* HfTiSi4 in C2/m: PET-OMAD-S (machine-learned potential) energy of formation -0.45 eV/atom
* TaPt2 in I4/mmm, #139: TPSS (remark: doubtful: it includes the strain energy of another functional's geometry) energy of formation -0.72 eV/atom